First-principles data

With DFT (r2SCAN), we obtain for NaSm3SiS7(10-10) in P63 (outermost layer half a layer of Na, subsurface S) (remark: 4f levels left out) a direction-averaged surface stress (tensile positive) of 0.7 N/m. With r²SCAN+rVV10, we obtain for hafnium triselenide(1 0 -1) in P21/m (outermost layer half a layer of Se, subsurface Hf, half a layer of Se and Se) a direction-averaged surface stress (tensile positive) of 0.2 N/m. Calculations on PuMoB4(1 0 0) in Pbam (outermost layer B, subsurface PuMoB2) with DFT (r2SCAN) yield a direction-averaged surface stress (tensile positive) of 2.5 N/m. With DFT (r2SCAN), we obtain for Ba3SrNb2O9(0001) in P-3m1 (outermost layer half a layer of Sr, subsurface BaO3) a direction-averaged surface stress (tensile positive) of 0.2 N/m.